Computed values

With scalar-relativistic r²SCAN, we obtain for the P + Cl system (two neutral atoms in free space) (lowest electronic state identified) an E_HOMO at R = 1.6 Å of -4.85 eV and an E_HOMO at R = 1.8 Å of -5.44 eV.

Calculations on a single Rh adatom at a B-type step on Rh(111) with Co in every other edge site with r²SCAN+rVV10 (remark: this method missed its lab check on barriers; the added element's arrangement is assumed) yield a hopping activation energy on the upper side of the step, on the terrace of 0.194 eV, a ledge diffusion barrier, hopping at the foot of the step of 0.607 eV, an Ea for step descent by hopping (initial state at the upper step edge) of 0.681 eV, an ESB for a descending hop (descent transition state relative to terrace transition state) of 0.377 eV, a downhill exchange barrier at the step, from the upper edge of 0.035 eV and a saddle-point energy for step descent by exchange relative to the terrace-diffusion saddle point of -0.269 eV.

Calculations on interstitially incorporated Li in amorphous Si4O5N2 (total cell charge 0, mean over cells of the lowest-energy site) with DD-PBE0 on r²SCAN geometries (remark: not checked against measurements; a learned potential made the glass; charge or spin leaves the guest in some cells) yield a dissolution energy with respect to a free Li atom of -2.42 eV.

Calculations on gaseous RuI(CO) (name: carbonyliodoruthenium) with PBE0-D3(BJ)//ωB97X-D3(BJ) (remark: not checked against measurements; probably a little low, as the bonds to iodine come out too short) yield a vertical photodetachment energy of the anion of 2.76 eV.

With r²SCAN with semicore states, we obtain for an O atom (bonded to 1 In and 2 Ga at 1.85 to 2.19 Å) in InGaZnO4 (amorphous) (pristine, quenched model 3) (remark: such values missed their lab check; a learned potential made the glass) a ¹⁷O quadrupolar coupling constant C_Q of 4.14 MHz.

With HSE06 on r²SCAN geometries, we obtain for an O atom (bonded to 1 In, 1 Ga and 1 Zn; 3.06 Å from the defect) at interstitial H (charge -1; as H on metal; nearest metals In at 1.9 Å, Ga at 2.0 Å, Ga at 2.1 Å, Ga at 2.8 Å and Zn at 3.4 Å) in amorphous In-Ga-Zn-O (In:Ga:Zn = 4:2:3) (remark: such values missed their lab check; a learned potential made the glass; usually not the lowest form at this charge) a ¹⁷O quadrupolar coupling constant C_Q of 5.11 MHz.

Calculations on interstitial Fe in wurtzite GaN (P63mc) (in its lowest form at each charge) with HSE (remark: not checked against measurements) yield a minimum eigenvalue of the elastic dipole tensor P(q = +3), electron chemical potential at the VBM (positive for a defect that expands the host) of 13.2 eV, an intermediate principal value of the elastic dipole tensor (positive = expansive) for charge state +3, Fermi level at the VBM of 21.5 eV and an elastic dipole tensor, max. principal value (q = +3, EF at VBM, > 0 for expansion) of 21.5 eV.

Calculations on cleavage along a (111) plane decorated with H interstitials in Al (Fm-3m) (1.61 H atoms/nm² (1 per 9 primitive surface cells), charge-neutral supercell, cleaved between atomic layers 2.30 Å apart) with RPBE on rescaled r²SCAN geometries (remark: not checked against measurements) yield a Griffith work of fracture after relaxation (both fracture surfaces together) of 1.371 J/m2.

Calculations on the reaction Ta(NMe2)5 → Ta(NMe2)4* + NMe2* (Ta(NMe2)5 = pentakis(dimethylamido)tantalum) at a full inhibitor layer of butanethiol (bound by BuSH → C4H9S* + ½ H2; 5.7 per nm²), less one molecule per cell, on bare (0001) face of ruthenium (lateral cell area 1.57 nm², under 10 Pa of gas) with transition-state theory on optB88-vdW//r²SCAN+rVV10 (remark: not checked against measurements; from a constrained structure, not a true saddle; the final products' energy is unknown; with estimated vibrations) yield a lg(r_net / s⁻¹) per site, competing pathways excluded, T = 150 °C of -69.8, a lg(r_net / s⁻¹) per site, competing pathways excluded, T = 250 °C of -57.8 and a lg(r_net / s⁻¹) per site, competing pathways excluded, T = 350 °C of -49.6.

Calculations on the product complex of the gas-phase ligand exchange Pt(CH3)3Cp + AlH3 → PtH(CH3)2Cp + AlH2(CH3) (multiplicity = 1) with r²SCAN-D4//ωB97X-D3(BJ) (remark: not checked against measurements) yield an enthalpy minus the summed enthalpies of the isolated reactants, all at 298 K of -111.4 kJ mol⁻¹.

Calculations on Hf-site Ga in ordered Hf0.5Zr0.5O2 (Pc) (polar orthorhombic phase, Hf and Zr in alternate (001) planes, charge 0, spin 1/2, about C1 symmetry, nucleus: Zr with 7 O at 2.01 to 2.36 Å, 2.36 Å from the atom with the most spin) with HSE (remark: a lower, rearranged state exists; the isotropic part is numerically unsure by about 3 MHz; the isotropic part lacks core polarization) yield a ⁹¹Zr hyperfine interaction tensor eigenvalue closest to zero of 5.75 MHz, a ⁹¹Zr principal hyperfine coupling constant of intermediate magnitude of 6.24 MHz and an A(⁹¹Zr) principal value (largest in magnitude) of 6.73 MHz.

Calculations on the Br + Tc system (two neutral atoms in free space) (spin treatment: unrestricted, state: lowest found) with scalar-relativistic MP2 (remark: unlike r2SCAN's) yield a 2M_S at R = 1.5 Å of 0.00.

With r²SCAN, we obtain for NiAl (CsCl prototype), Σ3 (111)[1-10] symmetric tilt grain boundary, Si on Al site (Al-site substitution at the loosest site, GB area per solute 0.57 nm²) (remark: not checked against measurements) an E_seg relative to a substitutional site in bulk NiAl (negative if bound) of 0.33 eV.

With ωB97M-V//ωB97X-D3(BJ), we obtain for gaseous TeO2(OH)2 (name: dihydroxodioxotellurium) an O(2p) character of the hole left by vertical ionisation of 97 % and a root-mean-square (RMS) radius of the orbital from which the electron is removed in vertical ionization of 1.4 angstrom.

With ωB97M-V//PBE0-D3(BJ), we obtain for gaseous [RuCp(CO)2]2 a ground-state multiplicity of 1.

Calculations on gaseous CClBr (name: bromochloromethylene) with ωB97M-V//ωB97X-D3(BJ) yield an E(cation, optimized) − E(cation, neutral geometry) of -0.83 eV and an energy change of the anion on relaxation from the neutral geometry of -0.34 eV.

Calculations on Al on Si's site next to S on Si's site in diamond cubic Si (Fd-3m) (charge 0, spin 1/2, about Cs symmetry, nucleus: S with 2 Si at 2.30 Å and 1 Al at 2.43 Å, part of the defect, 2.76 Å from the atom with the most spin) with HSE (remark: the isotropic part lacks core polarization) yield a ³³S hfcc a_iso of 174 MHz and a ³³S anisotropic hf interaction constant b (A_parallel = a_iso + 2b) of 2.27 MHz.

Calculations on Pca2₁ Hf0.5Zr0.5O2 with 6.25% Ce on the cation sites ((111)-oriented film at -3% biaxial strain, single Hf15Zr15Ce2O64 special quasirandom structure) with r²SCAN+rVV10 (remark: not checked against measurements) yield an a-axis length of 5.193 angstrom, a unit-cell parameter b of 5.023 angstrom and a c-axis lattice constant of 5.054 angstrom.

With transition-state theory on r²SCAN+rVV10, we obtain for the reaction Hf(NMe2)4 → C8H23HfN4* + H* (by C-H scission; Hf(NMe2)4 = tetrakis(dimethylamido)hafnium) at a full inhibitor layer of (dimethylamino)trimethylsilane (bound by SiMe3(NMe2) → SiC5H14N* + ½ H2; 2.0 per nm²) on bare W(110) (1.48 nm² cell, gas at 10 Pa) (remark: not checked against measurements; an unconfirmed saddle; the inhibitors move aside, over an unknown barrier; with estimated vibrations) an Arrhenius activation energy at 250 °C, relative to the adsorbed state of 0.67 eV, a lg(A/s⁻¹) for the forward reaction of the adsorbed reactant, T = 250 °C of 8.5, a log10 of the first-order rate constant for reaction of the adsorbed species, in s⁻¹, at 250 °C of 2.1, a log10(k_rev/s⁻¹) at 250 °C of 6.7 and a log10 of the reactive sticking coefficient at 250 °C of -11.4.

Calculations on the elementary step NH2* → NH* + H* at the Ni/Si-terminated (111) surface of NiSi with r²SCAN+rVV10//rev-vdW-DF2 (remark: not checked against measurements) yield a ΔrE for separately adsorbed species of -0.29 eV.

With B2GP-PLYP-D3(BJ)//ωB97X-D3(BJ), we obtain for the gas-phase dissociation Si(OMe)3(OAc) → Si(OMe)3 + OAc (remark: not checked against measurements) a bond dissociation energy at 0 K of 5.38 eV.

With optB88-vdW//rev-vdW-DF2, we obtain for the reaction TiCpCl3(g) + 4 SiH2I2(g) → TiSi2(s) + CpH(g) + 3/2 SiCl2(g) + 1/2 SiI2(g) + 7 HI(g) (remark: this method missed its lab check, putting depositions too far uphill) a ΔEel for the reaction of 8.41 eV, a Gibbs free energy change at 200 °C for gaseous reactants and products each at 1 bar of 4.91 eV, a Gibbs free energy change at 300 °C for gaseous reactants and products each at 1 bar of 4.26 eV and a Gibbs free energy change at 400 °C for gaseous reactants and products each at 1 bar of 3.61 eV.

With transition-state theory on r²SCAN+rVV10, we obtain for HfI4 adsorbed on a full inhibitor layer of ethanol (bound by EtOH → C2H5O* + ½ H2; 4.7 per nm²), less one molecule per cell, on bare (111) face of copper (lateral cell area 1.48 nm², under 10 Pa of gas) (remark: not checked against measurements; the inhibitors move aside, over an unknown barrier; with estimated vibrations) a log10(equilibrium coverage) of the molecularly adsorbed species at 250 °C, as a fraction of sites and with reactions neglected of 0.0.

With r²SCAN on HSE06 geometries, we obtain for Zn-site Sn in wurtzite ZnO (P63mc) (charge +1, spin 1/2, about C3v symmetry, nucleus: Zn with 4 O at 1.94 to 2.04 Å, 3.32 Å from the atom with the most spin, mean of 6 alike) (remark: probably depends on the cell's size) a ⁶⁷Zn quadrupolar coupling constant CQ of 14.6 MHz and a Voronoi spin population of the atom of 0.010 electrons.

With ωB97M-V//ωB97X-D3(BJ), we obtain for the gas-phase dissociation HfCp(NMe2)⁺ (rearranged) → Hf(NMe2)⁺ + Cp (remark: not checked against measurements) a dissociation energy at 0 K of 4.54 eV.

Calculations on gaseous RhCp(chd) (name: (1,3-cyclohexadiene)(cyclopentadienyl)rhodium) with ωB97X-D3(BJ) yield a shortest central atom–ligand distance d(Rh–C) of 2.086 angstrom, a longest Rh–C distance from the central atom to a ligand of 2.286 angstrom and a Cp-Rh-chd angle of 176 degrees.

With r²SCAN+rVV10, we obtain for Al,V-codoped polar orthorhombic ZrO2 (Pca2₁) with 9.38% Al and 9.38% V on the cation sites (no applied stress, random alloy modelled by one Zr26Al3V3O64 SQS, single-domain, axis convention: 1 the longest axis, 3 parallel to P on the fluorite-referenced branch) (remark: not checked against measurements; the polar phase is strongly distorted; functionals disagree widely) a clamped-film piezoelectric coefficient d33,f along c of -2.38 pm/V.

Calculations on the reaction O-H* + HfCl4 → O-HfCl3* + HCl on TiN(111) capped by 1 ML O in the next-layer N positions, with one in three O bearing H (surface cell area 0.93 nm²) with optB88-vdW//r²SCAN+rVV10 (remark: r2SCAN+rVV10 missed its lab check on barriers; a higher saddle may lie on the way; other bonds change too) yield a transition-state energy relative to the separated reactants of -1.07 eV.

With r²SCAN, we obtain for Mg-site B in B1 MgO (neutral, off-center B, 1 unpaired electron) a B off-centering distance d_off of 0.68 angstrom.

Calculations on the tetragonal (P42/nmc) phase of HfO2 doped with La on 6.25% of cation sites, with 1.56% of the O sites vacant for charge compensation (0 GPa, Hf30La2O63 quasirandom supercell, single configuration) with r²SCAN+rVV10 (remark: this method missed its lab check; the tetragonal cell is distorted, and is tetragonal only on average) yield a one third of the trace of the static dielectric tensor at fixed strain of 39.4, a lowest eigenvalue of the clamped static dielectric tensor of 25.0, an intermediate principal static dielectric constant (strain-clamped) of 32.5 and a largest principal static dielectric constant at fixed strain of 60.6.

With r²SCAN+rVV10, we obtain for the reaction NH3(g) → NH2* + H* (dissociative adsorption; NH2 goes to the Si atom and H to the C atom) at an atom of a step's edge and a top atom bonded to it (bare Si and bare C) on otherwise H-covered 4H-SiC(000-1) with bilayer steps (2.62 nm² cell) (remark: this method missed its lab check on barriers) an energy barrier measured from the adsorbed state of 0.55 eV, a transition-state energy relative to the separated reactants of -0.90 eV and a backward reaction barrier of 2.42 eV.

With PBE0-D3(BJ)//ωB97X-D3(BJ), we obtain for the gas-phase ion-pair formation e⁻ + Ru(CO)3(CNMe) → Ru(CO)2(CNMe)⁻ + CO⁺ + e⁻ (CNMe: methyl isocyanide) (remark: not checked against measurements) a minimum energy thermochemically required for the reaction at 0 K of 14.62 eV.